## interfacial diffusion of Bi along the N-terminated Cu(111)–TiN(111) coincidence boundary, matched at 4:3 surface cells, rotated by 30°, TiN strained by -2.4% and -2.4%
r²SCAN results
remark: this method missed its lab check; an idealized interface
energy of substitutional Bi above the most favourable Bi configuration there: 0.41 eV
energy of the Bi_Cu–V_Cu pair relative to the most stable Bi state there: 0.00 eV